{"formula": "clean α-Al₂O₃(11̄02) surface", "case": "ordered monolayer of the thiol C12H26S (R-SH → RS* + H*, R = dodecyl, H* on a surface anion), 4.11 molecules per nm², 1 per cell", "xc": "BEEF-vdW on rev-vdW-DF2 geometries", "remark": "not checked against measurements", "per-molecule reaction energy ΔEr (from the uncoated surface and gaseous reactant, ΔEr < 0 favorable) [eV]": -1.76}
{"formula": "clean Ag(111)", "case": "ordered monolayer of the carboxylic acid C12H24O3 (R-COOH → RCOO* + ½ H2, R = 11-hydroxyundecyl), 5.56 molecules per nm², 2 per cell", "xc": "rev-vdW-DF2", "remark": "not checked against measurements", "per-molecule reaction energy ΔEr (from the uncoated surface and gaseous reactant, ΔEr < 0 favorable) [eV]": -1.27, "ΔE_rxn per unit area (vs uncoated surface + gas, negative if exothermic) [eV/nm²]": -7.1, "bare-substrate work function [eV]": 4.77}
{"formula": "clean GaN(101̄0)", "case": "ordered monolayer of the phosphonic acid C11H25O3P (R-PO(OH)2 → RPO3H* + H*, R = undecyl, H* on a surface anion), 3.04 molecules per nm², 1 per cell", "xc": "optB88-vdW on rev-vdW-DF2 geometries", "remark": "not checked against measurements; protons moved, so the layer isn't quite the equation's product", "per-molecule reaction energy ΔEr (from the uncoated surface and gaseous reactant, ΔEr < 0 favorable) [eV]": -6.45}
{"formula": "bare Al(111)", "case": "ordered monolayer of the amine C6H7N (R-NH2 → RNH2*, R = phenyl), 4.15 molecules per nm², 2 per cell", "xc": "optB88-vdW on rev-vdW-DF2 geometries", "remark": "not checked against measurements; a thicker slab binds a little more weakly; not every molecule is bonded to the surface", "per-molecule reaction energy ΔEr (from the uncoated surface and gaseous reactant, ΔEr < 0 favorable) [eV]": -1.05}
{"formula": "bare Ir(111)", "case": "ordered monolayer of the thiol C12H23F3S (R-SH → RS* + ½ H2, R = 12,12,12-trifluorododecyl), 3.14 molecules per nm², 1 per cell", "xc": "rev-vdW-DF2", "remark": "not checked against measurements; a thicker slab probably binds a little more strongly", "per-molecule reaction energy ΔEr (from the uncoated surface and gaseous reactant, ΔEr < 0 favorable) [eV]": -2.82, "ΔE_rxn per unit area (vs uncoated surface + gas, negative if exothermic) [eV/nm²]": -8.9}
{"formula": "TiO₂(101) (anatase, clean surface)", "case": "ordered monolayer of the thiol C7H8S (R-SH → RS* + H*, R = benzyl, H* on a surface anion), 5.17 molecules per nm², 2 per cell", "xc": "r2SCAN+rVV10 on rev-vdW-DF2 geometries", "remark": "not checked against measurements; protons moved, so the layer isn't quite the equation's product", "per-molecule reaction energy ΔEr (from the uncoated surface and gaseous reactant, ΔEr < 0 favorable) [eV]": -1.10}
{"formula": "clean Ta(110)", "case": "ordered monolayer of the carboxylic acid C12H22O2 (R-COOH → RCOO* + ½ H2, R = undec-10-enyl), 5.21 molecules per nm², 2 per cell", "xc": "r2SCAN+rVV10 on rev-vdW-DF2 geometries", "remark": "not checked against measurements; a carboxylate has bent over, and binds through its carbon too", "per-molecule reaction energy ΔEr (from the uncoated surface and gaseous reactant, ΔEr < 0 favorable) [eV]": -4.32}
{"formula": "adsorbate-free θ-phase TaN(0001) with Ta as the top layer", "case": "ordered monolayer of the thiol C4H10S (R-SH → RS* + ½ H2, R = butyl), 5.38 molecules per nm², 2 per cell", "xc": "BEEF-vdW on rev-vdW-DF2 geometries", "remark": "not checked against measurements; the uncoated surface has a lower, rebuilt form", "per-molecule reaction energy ΔEr (from the uncoated surface and gaseous reactant, ΔEr < 0 favorable) [eV]": -2.46}
{"formula": "clean Nb(110)", "case": "ordered monolayer of the thiol C10H5F17S (R-SH → RS* + ½ H2, R = 1H,1H,2H,2H-perfluorodecyl), 2.61 molecules per nm², 1 per cell", "xc": "BEEF-vdW on rev-vdW-DF2 geometries", "remark": "not checked against measurements", "per-molecule reaction energy ΔEr (from the uncoated surface and gaseous reactant, ΔEr < 0 favorable) [eV]": -3.21, "bare-substrate work function [eV]": 4.69}
{"formula": "Si(110) with every atop Si site capped by one H atom", "case": "ordered monolayer of the alkene C6H12 (Si-H* + R-CH=CH2 → Si-CH2CH2R*, R = butyl), 4.79 molecules per nm², 2 per cell", "xc": "r2SCAN+rVV10 on rev-vdW-DF2 geometries", "remark": "not checked against measurements", "per-molecule reaction energy ΔEr (from the uncoated surface and gaseous reactant, ΔEr < 0 favorable) [eV]": -1.72}
{"formula": "bare rutile SnO2(110)", "case": "ordered monolayer of the carboxylic acid C7H5F9O2 (R-COOH → RCOO* + H*, R = 1H,1H,2H,2H-perfluorohexyl, H* on a surface anion), 2.33 molecules per nm², 1 per cell", "xc": "rev-vdW-DF2", "remark": "not checked against measurements; sensitive to the slab's thickness", "per-molecule reaction energy ΔEr (from the uncoated surface and gaseous reactant, ΔEr < 0 favorable) [eV]": -2.98, "ΔE_rxn per unit area (vs uncoated surface + gas, negative if exothermic) [eV/nm²]": -6.9}
{"formula": "bare Cu(110)", "case": "ordered monolayer of the phosphonic acid C8H19O3P (R-PO(OH)2 → RPO3H* + ½ H2, R = octyl), 3.72 molecules per nm², 1 per cell", "xc": "r2SCAN+rVV10 on rev-vdW-DF2 geometries", "remark": "not checked against measurements; a thicker slab binds a little more weakly", "per-molecule reaction energy ΔEr (from the uncoated surface and gaseous reactant, ΔEr < 0 favorable) [eV]": -2.93}